- CrMn2Ir in Fm-3m, no. 225: DFT-PBEsol (remark: doubtful: the cell is unstable against strain in DFT) longitudinal sound velocity vl (polycrystalline) 5.011 km/s, speed of sound (shear waves, polycrystal) 2.649 km/s, Debye temperature from elastic constants 378.3 K
- La3RuSn in Pm-3m: PET-OMat-S (machine-learned potential) longitudinal sound velocity vl (polycrystalline) 3.407 km/s, speed of sound (shear waves, polycrystal) 1.736 km/s, Debye temperature from elastic constants 181.5 K
- MgTaCu4 in F-43m, no. 216: PET-OMAD-S (machine-learned potential) longitudinal sound velocity vl (polycrystalline) 4.769 km/s, speed of sound (shear waves, polycrystal) 2.505 km/s, Debye temperature from elastic constants 351.6 K
- vacancy-ordered double perovskite Cs2PtBr6 in Fm-3m: MACE-MPA-0 (machine-learned potential) longitudinal sound velocity vl (polycrystalline) 1.920 km/s, speed of sound (shear waves, polycrystal) 1.098 km/s, Debye temperature from elastic constants 108.1 K
- NaNdTa2O6 in Fm-3m, no. 225: MACE-MPA-0 (machine-learned potential) longitudinal sound velocity vl (polycrystalline) 5.983 km/s, speed of sound (shear waves, polycrystal) 2.786 km/s, Debye temperature from elastic constants 397.8 K
- LaCr7O12 in Im-3, no. 204: MACE-MPA-0 (machine-learned potential) longitudinal sound velocity vl (polycrystalline) 7.642 km/s, speed of sound (shear waves, polycrystal) 3.951 km/s, Debye temperature from elastic constants 599.7 K
- EuCd in Pnma, no. 62: DFT-PBEsol longitudinal sound velocity vl (polycrystalline) 2.311 km/s, speed of sound (shear waves, polycrystal) 1.041 km/s, Debye temperature from elastic constants 112.8 K
- CaTiIrGa in F-43m, no. 216: PET-OMAD-S (machine-learned potential) longitudinal sound velocity vl (polycrystalline) 4.327 km/s, speed of sound (shear waves, polycrystal) 1.947 km/s, Debye temperature from elastic constants 257.6 K
- Lu2Os2O7 in Fd-3m, no. 227: MACE-MPA-0 (machine-learned potential) longitudinal sound velocity vl (polycrystalline) 5.213 km/s, speed of sound (shear waves, polycrystal) 2.768 km/s, Debye temperature from elastic constants 402.7 K
- TiMo15 in Pm-3m, no. 221: EAM (force field) longitudinal sound velocity vl (polycrystalline) 6.434 km/s, speed of sound (shear waves, polycrystal) 3.468 km/s, Debye temperature from elastic constants 460.2 K
- ZrMo3 in Fm-3m: EAM (force field) longitudinal sound velocity vl (polycrystalline) 6.192 km/s, speed of sound (shear waves, polycrystal) 3.154 km/s, Debye temperature from elastic constants 410.2 K
- Na3CaYTe4 in P-43m, no. 215: PET-OMat-S (machine-learned potential) longitudinal sound velocity vl (polycrystalline) 3.200 km/s, speed of sound (shear waves, polycrystal) 1.354 km/s, Debye temperature from elastic constants 134.5 K
- VRuFeIn in F-43m, no. 216: hybrid DFT (HSE06) longitudinal sound velocity vl (polycrystalline) 6.191 km/s, speed of sound (shear waves, polycrystal) 3.419 km/s, Debye temperature from elastic constants 472.0 K
- TaCo4Cu in F-43m: EAM (force field) longitudinal sound velocity vl (polycrystalline) 4.875 km/s, speed of sound (shear waves, polycrystal) 2.452 km/s, Debye temperature from elastic constants 353.9 K
- Ru2In3Pb in Pmma, no. 51: DFT-PBEsol longitudinal sound velocity vl (polycrystalline) 4.260 km/s, speed of sound (shear waves, polycrystal) 2.317 km/s, Debye temperature from elastic constants 277.4 K
- Hf4GaSe8 in F-43m, no. 216: SevenNet-0 (machine-learned potential) longitudinal sound velocity vl (polycrystalline) 2.614 km/s, speed of sound (shear waves, polycrystal) 1.220 km/s, Debye temperature from elastic constants 139.1 K
- MgMo5Se8 in F-43m, no. 216: DFT-PBEsol longitudinal sound velocity vl (polycrystalline) 4.734 km/s, speed of sound (shear waves, polycrystal) 1.937 km/s, Debye temperature from elastic constants 236.3 K
- CsYbBr3 in Pm-3m, no. 221: MACE-MPA-0 (machine-learned potential) longitudinal sound velocity vl (polycrystalline) 2.929 km/s, speed of sound (shear waves, polycrystal) 1.669 km/s, Debye temperature from elastic constants 164.3 K
- Ca8Co in Fm-3m, no. 225: DFT (r2SCAN) longitudinal sound velocity vl (polycrystalline) 4.083 km/s, speed of sound (shear waves, polycrystal) 2.206 km/s, Debye temperature from elastic constants 217.2 K
- MnRh2S4 in Fd-3m: vdW-DF2 longitudinal sound velocity vl (polycrystalline) 5.187 km/s, speed of sound (shear waves, polycrystal) 2.781 km/s, Debye temperature from elastic constants 344.5 K
- HfZr3Co4Fe4In4 in P-43m, no. 215: DFT-PBEsol longitudinal sound velocity vl (polycrystalline) 5.519 km/s, speed of sound (shear waves, polycrystal) 3.047 km/s, Debye temperature from elastic constants 413.2 K
- Ag3BiSe4 in P-43m, no. 215: PET-MAD-S 1.6 (machine-learned potential) longitudinal sound velocity vl (polycrystalline) 2.960 km/s, speed of sound (shear waves, polycrystal) 1.085 km/s, Debye temperature from elastic constants 120.1 K
- Al3GaN3P in Cm, no. 8: PET-MAD-S 1.6 (machine-learned potential) longitudinal sound velocity vl (polycrystalline) 8.700 km/s, speed of sound (shear waves, polycrystal) 4.920 km/s, Debye temperature from elastic constants 699.0 K
- Rh7Si in Fm-3m, no. 225: PET-OMat-S (machine-learned potential) longitudinal sound velocity vl (polycrystalline) 6.040 km/s, speed of sound (shear waves, polycrystal) 3.336 km/s, Debye temperature from elastic constants 461.5 K